Calculated properties

amorphous oxide with a metal composition of In:Ga:Zn = 1:1:4, O atom (bonded to 2 In, 1 Ga and 1 Zn at 1.88 to 2.36 Å), pristine structure from quench run 4 / HSE06 on r2SCAN geometries (remark: such values missed their lab check; a learned potential made the glass) / ¹⁷O NMR quadrupolar coupling parameter C_Q 1.76 MHz
F2 adsorbed on hydroxylated anatase TiO2(001), with 4.7 terminal OH per nm², coverage 0.78 per nm², intact / ωB97M-V//r2SCAN+rVV10 (remark: not checked against measurements; the real surface's reconstruction is left out; at best metastable, as a reacted form is lower in r2SCAN+rVV10) / E_ads (negative for stable adsorption) 0.09 eV
gas-phase reaction MoO2⁻ → MoO⁻ + O / ωB97M-V//ωB97X-D3(BJ) (remark: not checked against measurements; a ground state's spin is unsure) / reaction energy for dissociation at 0 K 7.16 eV
gaseous Ge(OH)(hfac)⁺, doublet, cation of: (hexafluoroacetylacetonato)(hydroxo)germanium / ωB97X-D3(BJ) / minimum center–ligand bond length r(Ge–O) 1.733 Å / longest centre–ligand distance r_max(Ge–O) 1.847 Å / smallest O–Ge–O bond angle 95 degrees / θ_max(O–Ge–O) 105 degrees
free-standing (011) slab of polar orthorhombic (Pca21) ZrO2 with 8 cation layers, polar axis: c, surface substitution: O by NH, 3 per face, cell area: 38 Å² / r2SCAN+rVV10 (remark: not checked against measurements; it may have no barrier to the lower form; only metastable) / cation interlayer distance d_7,8, counted from the positive polar face 1.583 Å
orthorhombic Hf0.5Zr0.5O2(100) on amorphous SiO2, O atom (bonded to 2 Hf at 2.08 to 2.23 Å and 2 Zr at 2.14 to 2.27 Å; 2.6 Å from the defect's centre; 5.1 Å into the orthorhombic Hf0.5Zr0.5O2 from the interface) at an O vacancy (charge +2; 5.7 Å into the orthorhombic Hf0.5Zr0.5O2 from the interface) in a stack / HSE06 ΔSCF (remark: atoms' shifts narrowly missed their lab check; one small model of the interface; the alloy is an ordered stand-in; atoms move off their sites; the defect has rebonded away from its first site) / core-level O 1s binding-energy shift (relative to the mean line inside the orthorhombic Hf0.5Zr0.5O2 without the defect) 0.51 eV
fcc Rh(111) / Al-terminated θ-CuAl2(110) junction, bottom-up layer order, 3:1 surface-cell ratio, up to 2.6% applied strain, close-packed rows parallel / r2SCAN + Landauer transport (remark: this method missed its lab check on sharp joins of pure metals; an idealized interface; it has moments that may be an artifact) / spin-up channel area-specific resistance 3.26 fΩ m² / spin-down specific resistance 3.34 fΩ m²
gaseous SnF4(NCMe), name: (acetonitrile)tetrafluorotin / ωB97M-V//ωB97X-D3(BJ) (remark: not checked against measurements) / adiabatic IP (cation undergoes rearrangement) 10.94 eV / VEA 0.04 eV / electron affinity (adiabatic, anion in loosely held pieces) 2.28 eV / negative-ion vertical detachment energy (ion made up of loosely held fragments) 4.58 eV
amorphous SiO2 with a surface OH density of 4.1 nm⁻², band of the rock of CH3 bonded to N (the higher in wavenumber of 2 such; 3 modes per cell) at the reacting site before the step O-H* + O-Hf(NEtMe)3* → (O)2Hf(NEtMe)2* + HNEtMe (earlier: Hf(NEtMe)4 binds at O-H and loses NEtMe as HNEtMe), 1.5 nm² supercell / r2SCAN+rVV10 (remark: such values missed their lab check in r2SCAN+rVV10; one small patch, and a learned potential made the glass) / mean harmonic wavenumber weighted by IR intensity 1241 cm⁻¹
a Si dangling bond (backed by two N and one O) near the interface of Si4O5N2 on Si(001), 4.1 Å into the amorphous Si4O5N2 from interface 1, total charge 0, reaction: Si-H → bare Si + H on a nearby anion / RPBE (remark: one path at one site in one model; an end point may not be fully relaxed; the path dips below its start; not checked against measurements) / ΔE = E_final − E_initial 0.27 eV
β-silicon nitride, substitutional boron impurity at the silicon site (B_Si), charge -1, Cs symmetry, atom: the defect's B, with 4 N as neighbours / DFT-r2SCAN / on-site force constant along the stiffest axis (all other atoms fixed) 20.2 eV/Å² / middle eigenvalue of the on-site force-constant matrix with all other atoms held fixed 19.4 eV/Å² / on-site force constant along the softest direction (all other atoms fixed) 18.0 eV/Å²
isolated system of one neutral fluorine atom and one neutral vanadium atom, lowest-energy electronic solution found / scalar-relativistic r2SCAN / HOMO eigenvalue at an interatomic distance of 0.125 Å -3.63 eV / HOMO eigenvalue at an interatomic distance of 0.15 Å -3.58 eV / HOMO eigenvalue at an interatomic distance of 0.2 Å -3.53 eV / HOMO eigenvalue at an interatomic distance of 0.25 Å -3.65 eV / HOMO eigenvalue at an interatomic distance of 0.3 Å -4.11 eV / HOMO eigenvalue at an interatomic distance of 0.35 Å -4.27 eV